Crystal	Space group	Method	Result
NiCu₂Al	P2/m	revTPSS	N(E) within ~0.2 eV of EF 0.439 states/eV per atom; mean magnitude of the group velocity on the Fermi surface 5.469 10⁵ m/s
ZrTaCu₂	P4mm	revPBE	volume per atom 16.6 Å^3/atom